First-principles data

With r2SCAN meta-GGA, we obtain for YSc12Al3 (No. 123) a 4d-projected local density of states at the Fermi level per eV per yttrium atom of 1.12, a 3d-projected local density of states at the Fermi level per eV per scandium atom of 0.90 and a 3p-projected local density of states at the Fermi level per eV per aluminum atom of 0.19.
With r2SCAN meta-GGA, we obtain for Mg3In4 (No. 139) a 5s-projected local density of states at the Fermi level per eV per indium atom of 0.13 and a 5p-projected local density of states at the Fermi level per eV per indium atom of 0.40.
With r2SCAN meta-GGA, we obtain for ordered Cu7Ge0.5Si0.5 (No. 38) a 3d-projected local density of states at the Fermi level per eV per copper atom of 0.094, a 4s-projected local density of states at the Fermi level per eV per germanium atom of 0.10, a 4p-projected local density of states at the Fermi level per eV per germanium atom of 0.31 and a 3p-projected local density of states at the Fermi level per eV per silicon atom of 0.32.
With r2SCAN meta-GGA, we obtain for LaYbZn2 (No. 225) a 5d-projected local density of states at the Fermi level per eV per lanthanum atom of 1.00, a 4f-projected local density of states at the Fermi level per eV per lanthanum atom of 0.13, a 5d-projected local density of states at the Fermi level per eV per ytterbium atom of 0.57, a 4f-projected local density of states at the Fermi level per eV per ytterbium atom of 0.88 and a 3d-projected local density of states at the Fermi level per eV per zinc atom of 0.009.
Calculations on BaPdGe2 (No. 63) with r2SCAN meta-GGA yield a 5d-projected local density of states at the Fermi level per eV per barium atom of 0.52, a 4d-projected local density of states at the Fermi level per eV per palladium atom of 0.36, a 4s-projected local density of states at the Fermi level per eV per germanium atom of 0.061 and a 4p-projected local density of states at the Fermi level per eV per germanium atom of 0.58.
With r2SCAN meta-GGA, we obtain for MgRhPt2 (No. 65) a 4d-projected local density of states at the Fermi level per eV per rhodium atom of 1.28 and a 5d-projected local density of states at the Fermi level per eV per platinum atom of 0.62.
With r2SCAN meta-GGA, we obtain for ScCuAl (No. 189) a 3d-projected local density of states at the Fermi level per eV per scandium atom of 0.57, a 3d-projected local density of states at the Fermi level per eV per copper atom of 0.066 and a 3p-projected local density of states at the Fermi level per eV per aluminum atom of 0.26.
Calculations on Ba6Pt2AsI3 (No. 12) with r2SCAN+rVV10 yield a 5d-projected local density of states at the Fermi level per eV per barium atom of 0.90, a 5d-projected local density of states at the Fermi level per eV per platinum atom of 0.031, a 4s-projected local density of states at the Fermi level per eV per arsenic atom of 0.017, a 4p-projected local density of states at the Fermi level per eV per arsenic atom of 0.32 and a 5p-projected local density of states at the Fermi level per eV per iodine atom of 0.056.